Crystal & Case & Method & Remark & Energy of the transition state less that on the clean surface, both relative to the gas [eV] \\
\hline
reaction Ru(C2H5)Cp(CO)2* → Ru(C2H5)(CO)2* + (Cp)* on Ru(0001) precovered with 3.8 NH per nm² & 1.59 nm² cell & r²SCAN+rVV10//rev-vdW-DF2 & the same calculation in rev-vdW-DF2 missed its lab check on clean surfaces' barriers; DFT didn't follow the whole path; the clean surface's value is doubtful; it binds differently on the clean surface & 0.56 \\
Mo(PF$_3$)$_6$(a) → Mo(PF$_3$)$_5$(a) + PF$_3$(a) on nitrogen-precovered molybdenum (110) at 4.6 N nm⁻² & 1.75 nm² cell & rev-vdW-DF2 & this method missed its lab check on clean surfaces' barriers; the layer rearranges into a higher form than its reference, and a lower one may exist; the search may have missed a lower arrangement of the layer; only an estimate, as no saddle converged; the clean surface's cell may differ in width; the clean surface's value is doubtful & 0.97 \\
Rh(211) surface step CH$_3$OH(a) → CH$_3$O(a) + H(a) (1.7 MeCp/nm² preadsorbed) & 1.78 nm² cell & r²SCAN+rVV10//rev-vdW-DF2 & the same calculation in rev-vdW-DF2 missed its lab check on clean surfaces' barriers; the layer has a lower arrangement that the search missed; the slab's lower magnetic state isn't used; the clean surface's cell may differ in width & 0.08 \\
reaction Ir(EtCp)(cod)* → Ir(EtCp)* + cod* on Ir(211) precovered with 7.7 O per nm² & 1.82 nm² cell, cod: 1,5-cyclooctadiene & RPBE//rev-vdW-DF2 & the clean surface was searched harder than the layer; it binds differently on the clean surface & 1.57 \\
cleavage of Si$_2$H$_6$* into SiH$_3$SiH$_2$* and H* on NiSi(111) with Ni/Si termination and 1.9 preadsorbed Cp per nm² & 1.54 nm² cell & rev-vdW-DF2 & this method missed its lab check on clean surfaces' barriers; getting through the layer probably has a higher barrier; it binds differently on the clean surface; the clean surface's cell may differ in width; the clean surface's value is doubtful & 0.14 \\
reaction Ti(N(CH3)2)4* → Ti(CH3NCH2)(N(CH3)2)3* + H* on Si-terminated C54-TiSi2(111) precovered with 5.5 I per nm² & 1.82 nm² cell & RPBE//rev-vdW-DF2 & the barrier may be too high, as the path starts above the reactants' lowest state; it binds differently on the clean surface & 0.14 \\
Langmuir–Hinshelwood step Si$_2$H$_6$* + F* → SiH$_3$SiH$_2$* + HF* on F-precovered (14.8 F per nm²), Si-terminated Mo$_3$Si(110) & 1.35 nm² cell & rev-vdW-DF2 & this method missed its lab check on clean surfaces' barriers; the layer has a lower arrangement that the search missed; the barrier may be too high, as the path starts above the reactants' lowest state; the surface itself rearranges; the layer rearranges into a higher form than its reference, and a lower one may exist; may include a further rebuilding of the surface; the clean surface was searched harder than the layer; it binds differently on the clean surface & 2.73 \\
the reaction H2O* → OH* + H* on Ru/Si-terminated CsCl-type RuSi(110) precovered with 13.4 O per nm² & 0.97 nm² cell & rev-vdW-DF2 & this method missed its lab check on clean surfaces' barriers; the layer has a lower arrangement that the search missed; the surface itself rearranges; the layer rearranges into a higher form than its reference, and a lower one may exist; may include a further rebuilding of the surface & -0.22 \\